{"formula": "Gd-doped wurtzite GaN with Gd on 33.3% of cation sites", "case": "(0001) film at 0% biaxial strain, one quasi-random Ga32Gd16N48 cell, uniform polarization reversal through the layered hexagonal structure", "xc": "r²SCAN", "spontaneous polarization P_s (half the switched charge along c) [μC/cm²]": 107.3}
{"formula": "w-Zn₀.₆₇Mg₀.₃₃O with 4.17% Sc and 2.08% compensating vacancies on the cation sublattice", "case": "stress-free, one quasi-random Zn29Mg16Sc2O48 cell, uniform polarization reversal through the layered hexagonal structure", "xc": "r2SCAN+rVV10", "spontaneous polarization P_s (half the switched charge along c) [μC/cm²]": 74.5, "mean displacement of the anion sublattice relative to the cation sublattice [Å]": 1.082, "effective charge of an anion over its travel [e]": -2.02}